First-principles data

The (11-26) surface of Zr6ON (R32) was studied in r²SCAN, where its surface energy γ equals 1.84 J/m2.
the Ti₃C₂As(101̄2) surface (P6₃/mmc) was studied in GGA-PBEsol, where its surface energy γ equals 2.07 J/m2.
Within r²SCAN, the (001) surface of Fe5Ga3 (Fmm2) is found to have a surface energy γ of 1.35 J/m2.
the Ti₆VGa₅(001) surface (P2/m) was studied in r²SCAN, where its surface energy γ equals 1.57 J/m2.
Within r²SCAN, the YZnAsO(101) surface (P4/nmm) is found to have a surface energy γ of 0.94 J/m2.
The (210) surface of Sc2FeIr5B2 (P4/mbm) was studied in r²SCAN, where its surface energy γ equals 2.61 J/m2.
the Zr₄Ir₂N(111) surface (Fd3̄m) was studied in r²SCAN, where its surface energy γ equals 2.06 J/m2.
Within r²SCAN, the Pr₂Rh₃Ge(101̄4) surface (R3̄m) is found to have a surface energy γ of 1.40 J/m2.
Within r²SCAN, the Cu₂CdGeTeS₃(001) surface (Cm) (remark: may be polar) is found to have a surface energy γ of 0.80 J/m2.
the In₅As₃Se₃(221̄) surface (Cm) was studied in r²SCAN, where its surface energy γ equals 0.56 J/m2.
Within r²SCAN, the (001) surface of Sr2Zn3O5 (Immm) is found to have a surface energy γ of 1.04 J/m2.
The (001) surface of Ho3AlC3 (Pnma) was studied in r²SCAN+D4, where its surface energy γ equals 1.38 J/m2.
Within r²SCAN, the (30-1) surface of YAl31Sb16P16 (C2) is found to have a surface energy γ of 0.77 J/m2.
Within r²SCAN+rVV10, the Pb₃As₂(011̄8) surface (R3̄m) is found to have a surface energy γ of 0.45 J/m2.
the MgGa₂GeN₄(100) surface (Pmn2₁) was studied in r²SCAN, where its surface energy γ equals 1.94 J/m2.
the Fe₂TiO₅(101̄) surface (C2/c) was studied in r²SCAN, where its surface energy γ equals 0.96 J/m2.